Compound  Symmetry  Theory  D(EF) [per eV per atom]
monoclinic Sn4Au2Ca3  #12  r2SCAN  0.39